Simulation summary

RbAuSe in Cmcm, Se vacancy
functional: r2SCAN+rVV10 with HSE06 band edges
(2-/0) thermodynamic transition level above the valence band edge: 2.52 eV
(2-/0) thermodynamic transition level below the conduction band edge: 0.14 eV

wurtzite AlN in P6₃mc, defect pair of O substituting for N and a N self-interstitial
functional: PBE0
remark: O_N–N_i(+2) is lower with its parts further apart; the host may rearrange around O_N–N_i(+2)
Eb (isolated defects minus complex) for O_N (q = +1) + Nᵢ (q = +1) -> (O_N-Nᵢ) (q = +2): -1.19 eV

(112)-oriented LaMgNiSn₂ surface in P4/nmm, Ni termination above Sn
functional: r2SCAN meta-GGA
half the trace of the surface stress tensor (tensile positive): 0.5 N/m

CuScS₂ in P3m1, S self-interstitial, in the growth that favours it most
functional: r2SCAN with HSE06 band edges
remark: further charges may be stable
energy of formation for net charge 0 with the electron chemical potential at the VBM: 2.46 eV
energy of formation for net charge -1 with the electron chemical potential at the VBM: 4.70 eV
energy of formation for net charge -2 with the electron chemical potential at the VBM: 5.72 eV

(0001)-oriented PbNb₃S₆ surface in P6₃/mcm, half a layer of Pb termination above 3 S
functional: r2SCAN meta-GGA
half the trace of the surface stress tensor (tensile positive): -0.1 N/m

Ag3AsS4 in Pmn21, Cl on S's site, site 4b at 0.23 0.66 0.58
functional: r2SCAN with HSE06 band edges
zero-phonon transition energy for hole capture by the q = 0 defect: 0.81 eV
structural relaxation energy after a defect of charge 0 captures a hole: 0.42 eV
average vibrational quantum for hole capture by a center of charge 0: 13 meV
Huang–Rhys factor (lower bound) for hole capture in the 0 charge state: 31.7
classical barrier for nonradiative hole capture in charge state 0: 0.09 eV
photoluminescence peak energy for radiative recombination of a valence-band hole with the defect in charge state 0: 0.40 eV

SrRu3O12 in R3c, (01-12) surface, ending in O over O and, on the other side, ending in O over RuO
functional: r2SCAN meta-GGA
average surface formation energy: 0.094 J/m2
average isotropic surface stress (positive = tensile): 0.0 N/m

CsCl-type ScCo, neutral Co vacancy, Co-rich
functional: r2SCAN meta-GGA
formation enthalpy: 1.36 eV

AgIn₃P₂Se₂ in P4̄m2, neutral Se vacancy, Se-rich
functional: r2SCAN+rVV10
ΔEf without atomic relaxation: 3.30 eV
change in total magnetic moment: 0.0 Bohr magnetons

(101̄4)-oriented LiBiF₆ surface in R3̄, half a layer of F termination above half a layer of F and LiBiF₂, from the bulk band edges
functional: r2SCAN meta-GGA
electron affinity: 7.40 eV

(0001)-oriented CdI2-type TiCl₂ surface, Cl termination above Ti, from the bulk band edges
functional: r2SCAN+U+rVV10
electron affinity: 3.19 eV

Ba₂Sn₃O₈ in C2/m, O vacancy, site 8j at 0.09 0.22 0.89
functional: HSE06 hybrid DFT
remark: further charges may be stable
(0/2+) thermodynamic transition level above the valence band edge: 2.41 eV
(0/2+) thermodynamic transition level below the conduction band edge: 1.45 eV

(010)-oriented PrP₃O₉ surface in C222₁, 2 O termination above 2 P, from the bulk band edges
functional: r2SCAN meta-GGA
remark: 4f levels left out
electron affinity: 4.12 eV

SnI2 in P63mc
functional: HSE06 hybrid DFT
calculated monolayer band gap: 2.71 eV

zinc blende AlAs, As vacancy
functional: r2SCAN meta-GGA
metastable (2+/3+) thermodynamic transition level above the valence band edge: 0.13 eV
metastable (+/2+) thermodynamic transition level above the valence band edge: 0.01 eV
metastable (0/+) thermodynamic transition level above the valence band edge: 1.14 eV
metastable acceptor ionization energy (-/0): 1.11 eV

(001)-oriented ScPdSi surface in Pnma, Pd termination above Si
functional: r2SCAN meta-GGA
E_vac − EF: 4.47 eV